[r2SCAN+D3(BJ)-ATM] Hf2CSn (R-3m), V substituting for Hf, 1 in 14: electronic density of states near the Fermi level (within about 0.4 eV) = 0.473 states/eV per atom
[WC] cubic Sr₂CoVO₆ (Fm3̄m, cubic): enthalpy of formation = -2.38 eV/atom
[HSE03] tetragonal Ca₂PtAuN (P4/mmm, tetragonal), carbon on the nitrogen site, 1 in every 8 substituted: electronic density of states near the Fermi level (within about 0.4 eV) = 0.359 states/eV per atom
[TASK] KLiMgO2 (C2/m), neutral Li-on-K antisite, 30-atom cell: theoretical maximum gap around the Fermi energy = 6.046 eV, theoretical HOMO-LUMO energy gap ΔEHL = 6.046 eV
[PBEsol] orthorhombic hafnium germanate (P2₁2₁2, orthorhombic), neutral antisite germanium on the hafnium sublattice, 24-site supercell, all Δμ = 0 relative to the elemental phases: E_f = 5.69 eV
[PET-MAD-S 1.6 (machine-learned potential)] orthorhombic ScAuGa (Pnma, orthorhombic): bulk modulus K = 99 GPa
[HSE06] YAsSe (Pnma), (010) surface, 9.6 Å film (remark: doubtful): work function Φ = 4.85 eV
[r²SCAN] Nb2CrRuN2 (P4mm), (110) surface, 4.3 Å film: work function Φ = 3.93 eV
[HSE06] monoclinic SrHOI (C2/m, monoclinic), lanthanum on the strontium site, 1 in every 8 substituted: theoretical maximum gap around the Fermi energy = 4.433 eV, theoretical HOMO-LUMO energy gap ΔEHL = 0.354 eV, total magnetic moment per cell = 1 Bohr magnetons, maximum local spin moment = 0.274 Bohr magnetons
[r²SCAN] orthorhombic Cd₂ZnS₃(010) slab (Pmn2₁, orthorhombic), 12.1-Å-thick slab: ionization potential = 6.16 eV
[HSE06] orthorhombic Pt₂PdB(100) slab (Cmcm, orthorhombic), 8.4-Å-thick slab: theoretical Eg = 0.00 eV
[PBEsol] monoclinic SnBi₂As (C2/m, monoclinic): electronic density of states near the Fermi level (within about 0.4 eV) = 0.536 states/eV per atom